| Crystal | Space group | System | Functional | Remark | Result |
|---|---|---|---|---|---|
| wurtzite AlN | P63mc | Ag on Al's site, charge -1, spin 1/2, about C3v symmetry, nucleus: N with 4 Al at 1.88 to 1.91 Å, 2.9 Å from the atom with the most spin, mean of 3 alike | DD-PBE0 on HSE06 geometries | - | a_iso(¹⁴N) 2.45 MHz; dipolar hyperfine coupling T of ¹⁴N (A∥ = A_iso + 2T) 1.07 MHz; e²Qq/h (¹⁴N) 0.09 MHz; Voronoi spin population of the atom 0.018 electrons |
| the reaction SiH3CH3* → CH3* + SiH3* on Co/Si-terminated CoSi(100) precovered with 20.5 Co per nm² | - | 1.17 nm² cell | harmonic transition-state theory on rev-vdW-DF2 | this method missed its lab check on clean surfaces' barriers; an adsorbed state may be short-lived; the path may rise further; only an estimate, as no saddle converged; further bonds break past the saddle | log10 k_b (s⁻¹ per site, unit coverages) at 300 °C 6.0 |
| an extra Ga atom in amorphous SiO2 of low density | - | charge +1, mean over cells | r2SCAN meta-GGA | the glass is a bond-switching model | Ga Bader charge, transition-state configuration of migration 0.88 e; total magnetic moment at the transition state of migration 0.0 μ_B; distance from Ga to its nearest atom at the transition state of migration 2.36 angstrom; strain energy of the amorphous host at the migration saddle point 0.38 eV |
| rutile TiO2 with 1 In for Ti and 1 P for Ti in 16 formula units | - | lowest arrangement found, stress-free, space group Cm, the ideal rutile cell's axes a ≤ b | r2SCAN+rVV10 | not checked against measurements; the cell is polar, so this may be a frozen ferroelectric's response; undoped rutile TiO2 comes out much too soft; includes local shifts around the defects | P_ionic from formal oxidation states 12.7 μC/cm² |
| the gas-phase oxidative addition CoH(PF3)3 + Si2H6 → CoH(SiH3)2(PF3)3 | - | - | transition-state theory with Eckart tunneling on ωB97M-V//ωB97X-D3(BJ) | this method missed its lab check on rates; overstated, as the saddle lies below the reactants; may be far slower at low pressure | log10 of the per-collision reaction probability at 100 °C in the high-pressure limit -3.2; log10 of the per-collision reaction probability at 200 °C in the high-pressure limit -3.8; log10 of the per-collision reaction probability at 300 °C in the high-pressure limit -4.1; log10 of the per-collision reaction probability at 400 °C in the high-pressure limit -4.4 |
| NO adsorbed on Rh(111) precovered with 1.9 (Cp) per nm² | - | 1.57 nm² cell | r2SCAN+rVV10//rev-vdW-DF2 | the same calculation in rev-vdW-DF2 missed its lab check on clean surfaces; the slab's lower magnetic state isn't used; the clean surface's cell may differ in width | weakening of adsorption relative to the clean surface (positive if weaker) -0.11 eV |
| amorphous indium gallium oxide with an atomic In:Ga ratio of 1:5 | - | O atom (bonded to 2 In and 1 Ga; to 2 In and 2 Ga without the defect; 1.83 Å from the defect) at an O vacancy (charge +2; the missing O was bonded to 1 In and 2 Ga; nearest metals Ga at 1.9 Å, In at 2.2 Å, Ga at 2.3 Å, Ga at 3.2 Å and Ga at 3.3 Å) | LAK on r2SCAN geometries | such values missed their lab check; a learned potential made the glass | ¹⁷O C_Q 4.39 MHz |
| Si | Fd-3m | Re on Si's site at the 90° Shockley partial, Burgers vector 1/6⟨112⟩, line along ⟨110⟩, glide plane (111), core structure: glide set, with the double-period reconstruction, one defect per 15.4 Å of line | r2SCAN meta-GGA | - | nearest-neighbor distance of Re at the dislocation core, charge state -1 2.31 angstrom; Löwdin Q(Re), core site, charge state -1 0.10 e; distance r from the core center, most stable site, charge state -1 0.1 angstrom; excess Voronoi volume of its most stable site in the clean dislocation core, for charge state -1 2.3 % |
| amorphous indium gallium zinc oxide with an atomic ratio of In:Ga:Zn = 1:3:2 | - | O atom (bonded to 1 In, 1 Ga and 1 Zn; 2.62 Å from the defect) at interstitial H (charge -1; as H on metal; nearest metals Ga at 1.8 Å, Zn at 1.8 Å, Zn at 2.8 Å, In at 2.9 Å and Ga at 3.1 Å) | r2SCAN meta-GGA | such values missed their lab check; a learned potential made the glass; usually not the lowest form at this charge | ¹⁷O C_Q 5.41 MHz; quadrupolar asymmetry 0.26 |
| hydroxylated monoclinic ZrO2(-111), with 4.5 bridging OH per nm² | - | C atom (bonded to 2 C and F) of intact adsorbed hexafluorobutadiene, coverage 0.75 per nm² | PBEsol ΔSCF on r2SCAN+rVV10 geometries | its lab check passed, but had no case like this | C 1s core-level binding energy (CLBE, from the surface's pre-adsorption vacuum level, aligned to one measured peak) 291.71 eV |
| monoclinic HfO2 | P21/c | Ta on Hf's site next to Zr on Hf's site, charge -1, spin 1, about C1 symmetry, nucleus: Zr with 7 O at 2.06 to 2.29 Å, part of the defect, 3.33 Å from the atom with the most spin | PBEsol on HSE06 geometries | - | Voronoi spin population of the atom 0.097 electrons |
| the aqueous cleavage of the Si-O bond of SiF3-OAl(OH)2(H2O) (a cluster model of a silicate of Al) by water (helped by H3PO4) | - | 3 further explicit waters, etchant at 1 mol/L, associative path | PBE0-D3(BJ)/SMD//B3LYP-D4 | this method missed its lab check; the change with temperature is unreliable; the metal has fewer neighbors than in many solids, so may react far more easily than its film; the metal may hold too few waters; forms with a further bridge, which can be much lower, were left out | log10 of the pseudo-first-order Eyring rate constant per bond in s⁻¹ at 80 °C and 1 mol/L etchant 3.9; log10 of the pseudo-first-order Eyring rate constant per bond in s⁻¹ at 160 °C and 1 mol/L etchant 5.2 |
| Al8SbAs7 | F-43m | Cr_i center, chemically ordered alloy | HSE06 hybrid DFT | a lower state may be missing; a charge may not be stable; a further charge may be stable; this method missed its lab check | maximum stable charge state, q_max 2 e |
| TiC | Fm-3m | Rh on Ti's site, rich limits set by the pure elements or spontaneous vacancies, ignoring other compounds | optB86b-vdW on r2SCAN geometries | not checked against measurements | dissolution energy of Rh from bulk Rh (Ti-rich) 2.67 eV; dissolution energy of Rh from bulk Rh (C-rich) 1.81 eV |
| the reaction Ta(NH2)I3* + H* → Ta(NH2)I2* + HI* on N-terminated ε-TaN(10-11) | - | - | optB88-vdW//rev-vdW-DF2 | this method puts whole depositions too far uphill | reaction energy for separately adsorbed reactants and products 2.00 eV |
| CH3N(CH3)CH2CHN(CH3)CH3(a) → CH3N(CH3)CHCH2(a) + N(CH3)2(a) at the Al-terminated NiAl(100) surface | - | - | r2SCAN+rVV10//rev-vdW-DF2 | the same calculation in rev-vdW-DF2 missed its lab check | E_a from the adsorbed reactant 0.86 eV |
| N on S's site in free-standing monolayer 1T-SnS2 | - | - | HSE06 hybrid DFT | a charge is only barely stable; such values missed their lab check | (2+/0) level relative to the valence band maximum 0.35 eV; (2+/0) level's depth below the conduction band minimum 2.17 eV; ε(+2/0) − E_vac -7.09 eV |
| Zn2SnO4 (P4122) doped to 3.1×10²¹ cm⁻³ with W on the Sn sublattice (25% of sites) | - | non-SOC calculation, ordered array of neutral impurities, host at its undoped r2SCAN lattice constants | r2SCAN meta-GGA | not checked against measurements; dopant states pin the Fermi level, so the carrier count is an estimate | mean energy of the second-lowest majority-spin tungsten d level in the conduction band above the valence band maximum 3.52 eV; E_min − E_VBM of the second-lowest majority-spin W d level in the conduction band 3.25 eV; top of the second-lowest majority-spin W d-derived conduction-band level, measured from the valence band maximum 3.77 eV; occupation of the second-lowest majority-spin W d level in the CB 0.0 %; W weight of the second-lowest majority-spin W d level in the CB 71 % |
| O vacancy decorated with 2 F near the interface of Al2O3 on an As-terminated In0.5Ga0.5As(001) substrate | - | a-Al2O3 region, 1.0 Å from interface 1 (top face of As-terminated In0.5Ga0.5As(001) facing Al2O3) | r2SCAN meta-GGA | one site in one model; includes a wider rearrangement of the stack; not checked against measurements | binding energy (positive if bound) relative to 2 separate atoms of interstitial F 4.9 Å into the amorphous Al2O3 (Fermi level at the VBM of In0.5Ga0.5As) 2.22 eV; binding energy (positive if bound) relative to 2 separate atoms of interstitial F 4.9 Å into the amorphous Al2O3 (Fermi level at mid-gap of In0.5Ga0.5As) 2.03 eV; binding energy (positive if bound) relative to 2 separate atoms of interstitial F 4.9 Å into the amorphous Al2O3 (Fermi level at the CBM of In0.5Ga0.5As) 1.83 eV |
| α-cristobalite SiO2(101) surface with 4.9 single silanol groups/nm² | - | reaction O-W(NtBu)2(NMe2)* + H2O → O-W(NtBu)(NHtBu)(NMe2)(OH)* (addition across a double bond; following O-H* + W(NtBu)2(NMe2)2 → O-W(NtBu)2(NMe2)* + HNMe2; the grafted W is bonded to one O of the surface), simulation cell of area 1.63 nm² | transition-state theory on rev-vdW-DF2//r2SCAN+rVV10 | not checked against measurements | log10 of the rate constant (s⁻¹) for reaction from the adsorbed state at 400 °C 9.7 |
| an N dangling bond (backed by two Si and one Ga) with added F near the interface of Si3N4 on the polar faces of GaN | - | 1.3 Å into the amorphous Si3N4 from interface 1, the Ga face, (0001), of GaN against Si3N4 | r2SCAN meta-GGA | one site in one model; shallow levels aren't counted; a lower structure may be missing; the passivant doesn't stay bonded at the defect; the defect moves or rebonds away from this site | thermodynamically stable charge state for E_F at the GaN valence band maximum -1 e; stable charge q at the GaN conduction-band edge Fermi level position -2 e |
| uncovered (110) face of molybdenum | - | band of the C-C stretch of CH bonded to two C and Mo (mixed with the bend of CH bonded to two C and two Mo; the highest in wavenumber of 3 such; 2 modes per cell) at the reacting site after the step aniline → NHPh* + H* (aniline dissociates at a bond to H), simulation cell of 1.1 nm² | r2SCAN+rVV10 | such values missed their lab check in r2SCAN+rVV10; the product may have lower forms | intensity-weighted mean harmonic frequency 1428 cm⁻¹; harmonic vibrational frequency upon H-to-D isotopic substitution 1378 cm⁻¹ |
| cubic zinc-blende GaN with 8.33% of the cations substituted by Li and 16.7% by Hf | - | cell and ions relaxed to zero stress, single Ga36Hf8Li4N48 SQS cell | r2SCAN+rVV10 | not checked against measurements | ΔE vs. wurtzite (B4) 80.5 meV per formula unit |
| reaction Ni(acac)2(g) + 3/2 HCHO(g) → Ni(s) + 3 C2H2(g) + 11/2 CO(g) + 11/2 H2(g) | - | acac: acetylacetonate | ωB97M(2) with measured sublimation enthalpies | the same calculation in ωB97M-V missed its lab check | 298 K reaction enthalpy 10.91 eV |
| amorphous In-Ga-Zn oxide (In:Ga:Zn = 3:2:1) | - | Ga atom (bonded to 5 O; 3.68 Å from the defect) at an O vacancy (charge 0; the missing O was bonded to 2 In and 1 Ga; nearest metals In at 1.5 Å, In at 1.8 Å, Ga at 2.2 Å, In at 3.6 Å and Ga at 3.7 Å) | r2SCAN meta-GGA | not checked against measurements; a learned potential made the glass; the structure isn't a minimum in HSE06; with the core hole its sign may differ | initial-state Ga 1s binding energy relative to the average for gallium in the defect-free film -0.08 eV; Ga 1s BE shift (initial state only, same atom, defective minus pristine) 0.16 eV |
| hydroxylated α-Al2O3(0001) (15.3 bridging OH nm⁻²) | - | reaction O-Zr(NEtMe)3* + H2O → O-Zr(NEtMe)2(OH)* + HNEtMe (co-reactant's ligand exchange; following O-H* + Zr(NEtMe)4 → O-Zr(NEtMe)3* + HNEtMe; the grafted Zr is bonded to one O and two OH of the surface), simulation cell of area 1.37 nm² | HSE06-D3(BJ)//r2SCAN+rVV10 | the saddle covers only part of the step | theoretical band gap of the thin slab at the transition state (surface states included) 4.52 eV |
| alpha-gallium nitride | - | Mg_Ga–Be_Ga pair, charge -1, spin 1/2, about C1 symmetry, nucleus: Mg with 4 N at 2.01 to 2.21 Å, part of the defect, 2.21 Å from the atom with the most spin | PBEsol on HSE06 geometries | - | ²⁵Mg NQCC 10.6 MHz; Voronoi spin population of the atom 0.020 electrons |
| niobium nitride | P-6m2 | vacancy-mediated migration of Sn, at a N lattice site with a paired N vacancy, rich limits bounded by the pure elements or by spontaneously forming vacancies, no competing compounds included | RPBE on r2SCAN geometries | the same calculation in r2SCAN missed its lab check; an upper bound; diffusion in real samples may be far faster | diffusion activation energy at the equilibrium vacancy concentration under Nb-rich conditions 4.90 eV; diffusion activation energy at the equilibrium vacancy concentration under N-rich conditions 6.81 eV |
| bare hexagonal La2O3(0001) | - | gain peak (mostly the antisymmetric deformation of CH3 bonded to Si; the lower in wavenumber of 2 such) in the infrared difference spectrum (after less before, reacting groups only, field normal to the surface, 20 cm-1 line width) of the step SiMe3(NMe2) → SiMe3* + NMe2*, simulation cell of 1.2 nm² | r2SCAN+rVV10 | such values missed their lab check in r2SCAN+rVV10; the product may have lower forms | harmonic frequency 1430 cm⁻¹ |
| tungsten mononitride | Pm-3m | migration of the C interstitial, C kicks out N and occupies its site during migration, P_CH4 = P_H2 = 1 bar, extrapolated from infinite dilution, ignoring compound phases | r2SCAN+rVV10 + harmonic transition-state theory on rescaled r2SCAN geometries and vibrations | not checked against measurements; a lower path may have been missed; reaching this path from the most stable site may cost more | log₁₀[Φ/(atoms m⁻¹ s⁻¹)] at 100 °C -63.0; log₁₀[Φ/(atoms m⁻¹ s⁻¹)] at 400 °C -22.4 |
| β-Si3N4(0001) with 6.0 NH2 and 6.0 NH per nm² | - | etch step (*N)2(*NH)SiF + HF(g) + H2O(g) → (*N)(*NH)SiF2 + *NH + H2O(g) (HF breaking the Si-N back bond (to *N), with H2O as the proton's relay), 1.50 nm² cell | ωB97M-V//r2SCAN+rVV10 with a CCSD(T) cluster correction | r2SCAN+rVV10 missed its lab check on barriers; a barrierless path may exist; a better way to the gas may need less; a higher saddle may lie on the way; the saddle covers only a later part of the step | highest overall barrier between any state and a later state, with the desorption step counted 1.34 eV |
| elementary step CH3CH2I* → CH3CHI* + H* on CO-covered Ir(111) with 7.8 preadsorbed CO per nm² | - | A = 1.03 nm² | RPBE//rev-vdW-DF2 | the layer rearranges into a higher form than its reference, and a lower one may exist; the barrier may be too high, as the path starts above the reactants' lowest state; the reactant is unbound in this method, so this means little | E_a from the adsorbed reactant 2.16 eV |